DFT results

amorphous In-Ga-Zn oxide (In:Ga:Zn = 2:2:1), Ga atom (bonded to 4 O; 3.71 Å from the defect) at interstitial H (charge -1; as H on metal; nearest metals In at 1.8 Å, Ga at 2.7 Å, In at 2.9 Å, Ga at 3.3 Å and Ga at 3.7 Å) by r²SCAN (remark: not checked against measurements; a learned potential made the glass; usually not the lowest form at this charge; includes a lasting rearrangement of the glass; without the cell's charged background, about 0.2 eV higher per unit of positive charge; with the core hole its sign may differ) → initial-state ΔBE(Ga 1s) vs. the Ga mean in the defect-free film -0.04 eV, initial-state chemical shift of the Ga 1s XPS binding energy from the same atom's defect-free value 0.00 eV
Sr3Ge2N2 (P21/m), r2SCAN structure, axes b < a < c by r2SCAN + Boltzmann transport with a constant mean free path (remark: not checked against measurements) → transverse orbital magnetoresistance Δρ/ρ at Bλ = 100 T nm (averaged over three axes) 1.3 %, transverse orbital magnetoresistance Δρ/ρ at Bλ = 1000 T nm (averaged over three axes) 70 %, longitudinal Lorentz-force magnetoresistance Δρ/ρ$_{0}$ (three-axis mean, B × mean free path = 100 T nm) 1.1 %, longitudinal Lorentz-force magnetoresistance Δρ/ρ$_{0}$ (three-axis mean, B × mean free path = 1000 T nm) 53 %
Al2O3 on GaN(0001), N atom (bonded to 3 Ga at 1.93 to 1.97 Å and 1 Al at 1.98 Å; 3.5 Å from the defect's centre; 0.8 Å into the GaN from the interface at the N face (000-1) of GaN) at interstitial H (charge +1; 2.3 Å into the GaN from the interface at the N face (000-1) of GaN) in a stack by HSE06 ΔSCF (remark: atoms' shifts narrowly missed their lab check; one small model of the interface; the glass has partly ordered) → N 1s core-level shift relative to the same atom in the defect-free structure 0.42 eV
a-InGaZnO$_{4}$ cooled at a rate of 270 × 10¹² K/s, In atom (bonded to 5 O; 3.07 Å from the defect) at an O vacancy holding two H (charge +2; as one H on metal and a hydroxyl; the missing O was bonded to 1 In, 1 Ga and 2 Zn; nearest metals Ga at 1.8 Å, Zn at 2.1 Å, In at 2.3 Å, Zn at 2.5 Å and Zn at 3.3 Å) by r²SCAN (remark: such values missed their lab check, which had only other elements; a learned potential made the glass) → ¹¹⁵In nuclear quadrupole coupling constant (C_Q) -135 MHz, asymmetry η$_{Q}$ of the quadrupole coupling tensor 0.49
first intermediate in the aqueous cleavage of the Si-Cl bond of SiCl2(OH)-Cl by water, 3 further explicit waters, in pure water, associative path; at this point: adduct by ωB97M-V/SMD//B3LYP-D4 → Wiberg bond index of the Si–Cl bond to the leaving group 0.79, net atomic charge of the silicon centre from intrinsic atomic orbitals 1.44 e, IAO partial charge of the leaving chlorine atom -0.39 e
gas-phase reaction Al(CH2CHCH2)Cl2 → AlCl2 + CH2CHCH2 by r2SCAN-D4//PBE0-D3(BJ) (remark: not checked against measurements) → reaction enthalpy Δ$_{r}$H at T = 298 K 251.0 kJ/mol
the reaction AlH2(Me-amd)* → AlH2* + Me-amd* on Al/Ir-terminated IrAl(110), Me-amd: N,N'-dimethylacetamidinate by r2SCAN+rVV10//rev-vdW-DF2 (remark: the same calculation in rev-vdW-DF2 missed its lab check; the barrier may be far too high, as the path may not begin at the reactant's lowest pose; DFT didn't follow the whole path) → transition-state energy referenced to the vapour-phase reactant -2.52 eV
single Sn adatom on uncoated GaN(10$\bar{1}$0), unreacted with the surface by r2SCAN+rVV10 (remark: this method missed its lab check) → energy required to remove the adatom from the surface to vacuum as a free atom 2.84 eV
Ru(0001), with a quarter layer of O in hcp hollows (2×2), C atom (in CO; bonded to O, and to Ru of the surface) of the adsorbed product of the step Ru(dmbd)(CO)3 → Ru(dmbd)(CO)2* + CO* (dmbd = 2,3-dimethylbutadiene), coverage 0.99 per nm² by PBEsol ΔSCF on r2SCAN+rVV10 geometries (remark: its lab check passed, but had no case like this; the product may have lower forms) → binding energy of the C 1s photoemission line (zero at the Fermi level, calibrated using one measured line) 285.65 eV
tetragonal (P42/nmc) HfO2 with Y on 12.5% of the cation sites and F on 6.25% of the anion sites, stress-free, one quasi-random Hf28Y4O60F4 cell by r2SCAN+rVV10 (remark: not checked against measurements; the tetragonal cell is distorted, and is tetragonal only on average) → smallest of the three pseudocubic lattice parameters 5.096 Å, intermediate pseudocubic lattice constant 5.100 Å, longest pseudocubic lattice parameter 5.218 Å
gas-phase dissociation AlMe(NMe2)2 → Al(NMe2)2 + CH3 by B2GP-PLYP-D3(BJ)//ωB97X-D3(BJ) (remark: not checked against measurements) → ΔE$_{diss}$(0 K) 3.53 eV
zirconium(III) nitride (Fm$\bar{3}$m) by GGA-PBEsol → lattice parameter a 4.553 Å [expt.: a = 4.56 Å (cubic, 298 K)]
tetraboron carbide (Cm), Sn$_{C}$, Wyckoff 2a site with 6 B neighbours, mean distance 1.74 Å, under the most favourable growth conditions, Δμ_Sn = 0 eV and Δμ_C = -0.55 eV relative to the elemental phases by r2SCAN with HSE06 band edges (remark: not converged with the cell's size; not checked against measurements) → E$_{f}$(q = 0, E$_{F}$ = E$_{VBM}$) 5.68 eV, E$_{f}$(q = -1, E$_{F}$ = E$_{VBM}$) 9.54 eV, E$_{f}$(q = -2, E$_{F}$ = E$_{VBM}$) 12.87 eV, ΔH$_{f}$ (E$_{F}$ = E$_{VBM}$ + E$_{g}$/2) 5.68 eV
gas-phase reaction TaF3 → TaF2 + F by ωB97M-V//PBE0-D3(BJ) (remark: a ground state's spin is unsure) → reaction enthalpy Δ$_{r}$H at T = 298 K 636.5 kJ/mol
amorphous Ru$_{50}$Ta$_{50}$ with one Ru atom replaced by Na, averaged over the different sites by RPBE on r2SCAN geometries (remark: not checked against measurements; a learned potential made the glass; only 1 site gave a value; sites were chosen for an easy hop of the host's atom) → binding energy of the solute–V_Ru pair at neighbouring sites (positive = bound) 0.31 eV, vacancy exchange barrier with a neighboring Ru vacancy 0.14 eV
pair of neutral F and Ne atoms in vacuum, lowest-energy electronic solution found, head-on encounter, energy as E$_{CM}$ by scalar-relativistic MP2 (remark: not checked against measurements) → distance of closest approach at 1000 eV 0.2948 Å, distance of closest approach at 3000 eV 0.166 Å